Ti/Al3Ti(110) (adatom, Al-terminated surface, preadsorbed Al(CH3) at 5.7 nm⁻²), 1.4 nm² of surface per periodic cell
functional: rev-vdW-DF2
remark: the layer rearranges into a lower form than its reference; the search may have missed a lower arrangement of the layer
minimum adsorbate–surface Ti–Al distance: 2.69 Å

Ti(N(CH3)2)2Cl2 adsorbed on Al-terminated γ-TiAl(110) precovered with 6.6 H per nm², 1.37 nm² of surface per periodic cell
functional: rev-vdW-DF2
remark: the layer rearranges into a lower form than its reference
minimum adsorbate–surface Ti–Al distance: 2.81 Å
d_min(Ti_ads-Ti_surf): 2.90 Å
minimum adsorbate–surface N–Al distance: 1.96 Å
minimum adsorbate–surface Cl–Al distance: 2.40 Å
d_max(Ti-N) within the adsorbate: 2.26 Å
d(C–N) in the adsorbate: 1.48 Å